Calculated properties

Q: What does PBEsol on HSE06 geometries give for a pair made of Mo at the In position and Ga at the In position in bixbyite In2O3 (Ia-3) (charge +1, spin 1, on the In site with 6 O at a mean 2.18 Å and the In site with 6 O at a mean 2.19 Å, about C1 symmetry, nucleus: In with 6 O at 2.11 to 2.28 Å, 3.38 Å from the atom with the most spin) (remark: not a gapped ground state in this method)?
A: The e²Qq/h of ¹¹⁵In is -86.8 MHz and the atomic spin population (Voronoi partitioning) is 0.005 electrons.

Q: What does HSE06 hybrid DFT give for a pair made of a Zn vacancy defect and W at the In position in monoclinic InGaZnO4 (P2/m) (Ga and Zn ordered in rows, charge 0, spin 1/2, on the In site with 6 O at a mean 2.19 Å, about C1 symmetry, nucleus: In with 6 O at 2.15 to 2.22 Å, 3.32 Å from the atom with the most spin) (remark: sensitive to the k-mesh)?
A: The e²Qq/h of ¹¹⁵In is 165 MHz, the ηQ is 0.41, the atomic spin population (Voronoi partitioning) is 0.007 electrons, the s-projected spin magnetization within the atom's PAW sphere is 0.007 electrons and the l = 1 component of the spin population in the atom's PAW sphere is 0.002 electrons.